DFT results

| crystal | space group | functional | remark | formation energy [eV per atom] |
|---|---|---|---|---|
| HfVN2 | No. 44 | revPBE | doubtful: it includes the strain energy of another functional's geometry | -1.03 |
| InGa2N3 | No. 156 | DFT-PBE | - | -0.18 |
| MoReS4 | No. 164 | PET-MAD-S 1.6 (machine-learned potential) | doubtful: it includes the strain energy of another functional's geometry | -0.67 |
| Au6STeCl2 | No. 5 | r²SCAN+rVV10 | doubtful: it includes the strain energy of another functional's geometry | 0.06 |